Simulation summary

transition-state theory on optB88-vdW//r2SCAN+rVV10 predicts that MoO2Br2 adsorbed on a full inhibitor layer of acetic acid (bound by AcOH + OH* → C2H3O2* + H2O; 5.4 per nm²) on amorphous Al2O3 surface bearing 7.2 OH groups per nm² (1.11 nm² cell) (remark: not checked against measurements; one patch of a glass that a learned potential made; the reference layer relaxed to a lower form; the slab has a lower form; with estimated vibrations) has an Arrhenius activation energy Ea,des for desorption of the intact molecule, T = 400 °C of 0.90 eV, a log10 k_des (k_des in s⁻¹) for desorption of the intact molecule at 250 °C of 8.9, a log10 k_des (k_des in s⁻¹) for desorption of the intact molecule at 400 °C of 10.9 and a log10 k_des (k_des in s⁻¹) for desorption of the intact molecule at 550 °C of 12.1.